Simulation summary

AK13 gives triclinic Rb2Sb2STe3 in P1 a mean electron effective mass of 0.80 electron masses.